Calculated properties

## ZnInAsS (R3m)
SevenNet-0 (machine-learned potential) results
average volume per atom: 25.4 Å³/atom

## intermetallic V2Ni3Pd3 (Pmmn), 2/2 superlattice
PET-OMat-S (machine-learned potential) results
average volume per atom: 13.0 Å³/atom

## Hf2Ti2In2AlGa (Pmm2), 2 + 2 superlattice
PET-OMat-S (machine-learned potential) results
average volume per atom: 18.9 Å³/atom

## Nb2IrPtSi2 (niobium iridium platinum silicide) (P21/c), 2/2 superlattice
PET-OMat-S (machine-learned potential) results
average volume per atom: 15.2 Å³/atom

## V2CoIrNi2Si6 (Pm), 1/1 superlattice
DFT (PBEsol) results
average volume per atom: 13.6 Å³/atom

## InAlNSb (P-4m2)
PET-OMat-S (machine-learned potential) results
average volume per atom: 20.6 Å³/atom

## Sc2SeSF2 (P21/m), 4/4 superlattice
HSE06 hybrid DFT results
average volume per atom: 14.4 Å³/atom

## intermetallic TaTi (Pm-3m), 1/1 superlattice
MS-B86bl results
average volume per atom: 17.2 Å³/atom